Computed values

V7Ag (space group Im-3m) was studied in PET-OMAD-S (machine-learned potential), where its lowest zone-center optical phonon frequency (negative if imaginary) equals 110.2 1/cm.
CuC2N3 (space group Cmcm) was studied in PET-MAD-S 1.6+D3(BJ) (machine-learned potential), where its lowest zone-center optical phonon frequency (negative if imaginary) equals 22.94 1/cm.
CdGa2S2Se2 (space group P1, no. 1) was studied in PBEsol, where its lowest zone-center optical phonon frequency (negative if imaginary) equals 70.54 1/cm.
the V-Cr compound VCr7 (space group I4/mmm, no. 139) was studied in PBEsol, where its lowest zone-center optical phonon frequency (negative if imaginary) equals 191.8 1/cm.